First-principles data

a slab model of the orthorhombic Pca21 Hf0.5Zr0.5O2 (011) surface (free-standing, 8 cation layers) (polar c axis, alternating Hf and Zr planes, 1×2 supercell, 3 OH⁻ adsorbed on the positive surface and 3 H⁺ on the negative surface per 75 Å² cell) was studied in r2SCAN+rVV10 (remark: not checked against measurements; includes the effect of the field from its faces' net charge; it may have no barrier to the lower form; only metastable), where its excess energy per surface area (mean of both faces, relative to the crystal and free H2O at 0 K) equals 1.176 J/m², its energy relative to the bulk monoclinic (P21/c) phase and free H2O at 0 K equals 382.7 meV per cation and its energy above the lowest structure found for this film equals 6 meV per cation. a slab model of the orthorhombic Pca21 HfO2 (010) surface (free-standing, 2 cation layers) (bare slab, in-plane cell relaxed, areas taken before relaxation, polar axis [001]) was studied in PBEsol on r2SCAN+rVV10 geometries (remark: not checked against measurements; the film left that phase as it relaxed, and what it became depends on the search), where its excess energy per surface area (mean of both faces, relative to the crystal) equals 0.785 J/m² and its energy relative to the bulk monoclinic (P21/c) phase equals 704.8 meV per cation.